Calculations on TiSiO4 (F-43m) (+1.2% shear strain between [110] and [001]) with GGA-PBE (remark: without LO-TO splitting) yield a maximum zone-center phonon frequency (no LO-TO splitting) of 1052 cm-1. With GGA-PBEsol, we obtain for InSc2N3 (C2/m) (ordered C2/m structure with 44% unlike-atom pairs) a volume per atom of 11.7 Å3/atom. With GGA-PBEsol, we obtain for a sheet of Hf3S5Se (+0.75% biaxial strain in its plane) an E_vac − E_CBM of 5.12 eV. With r²SCAN+D3(BJ), we obtain for 1T-PtSe2 (remark: doubtful: it relaxed to a cell whose proportions differ from the given one's by over 8%) a frequency of the lowest Γ-point optical mode (negative values denote imaginary frequencies) of 177.1 cm-1.